DFT results

AMSET in r2SCAN with spin-orbit coupling gives PSe (P2_1/c, No. 14) (temperature: 300, carriers: electrons, doping: 19) a mobility of electrons at 300 K by AMSET of 42 cm²/(V s), a Seebeck coefficient with 10¹⁹ electrons per cm³ at 300 K by AMSET of -419 μV/K and a peak power factor with electrons at 300 K by AMSET of 12.2 μW/(cm K²).